Simulation summary

[r²SCAN] Sr2Ta2O7 in Cmcm, Sr and Ta on each other's sites, charge: 0: site-exchange energy for two neighboring atoms = 3.95 eV
[r²SCAN] brannerite-type MgV2O6 in C2/m, Mg and V on each other's sites, charge: 0 (remark: ends as another defect, in which an exchanged atom lies far from the site that it was given): site-exchange energy for two neighboring atoms = 2.34 eV
[r²SCAN] monoclinic Na₂ThP₂O₈ in C2/c, monoclinic, Na–Th antisite pair, charge: 0: site-exchange energy for two neighboring atoms = 1.30 eV
[r²SCAN] eta-MgZn2 in P63/mmc, Mg and Zn on each other's sites, charge: 0: site-exchange energy for two neighboring atoms = 1.13 eV
[r²SCAN] tetragonal Ag₃PdSc₄ in P4/mmm, tetragonal, Ag–Pd antisite pair, charge: 0: site-exchange energy for two neighboring atoms = 0.00 eV
[r²SCAN] Y2Au2Pb in P42/mnm, Au and Pb on each other's sites, charge: 0: site-exchange energy for two neighboring atoms = 1.13 eV
[r²SCAN] orthorhombic Al₃AcSrO₇ in Cmm2, orthorhombic, Ac–Sr antisite pair, charge: 0: site-exchange energy for two neighboring atoms = 0.13 eV
[r²SCAN] tetragonal Mn₃P in I4̄, tetragonal, Mn–P antisite pair, charge: 0: site-exchange energy for two neighboring atoms = 2.17 eV